Computed values

We ran r2SCAN+rVV10 on one H2 molecule on free-standing monolayer h-BN with a divacancy (dissociated and chemisorbed) (remark: bonds of the sheet break open; one such state, which may not be the lowest) and found that its computed zone-center energy gap in a periodic sheet of 70 atoms is 2.69 eV.
When one H2 molecule on free-standing monolayer 1H-WSe2 with two Se vacancies, one in each face and as close as they can be (at its physisorption site) is calculated with HSE06-D3(BJ) on r2SCAN+rVV10 geometries (remark: the molecule can also react with the sheet), the computed zone-center energy gap in a periodic sheet of 79 atoms is 1.68 eV.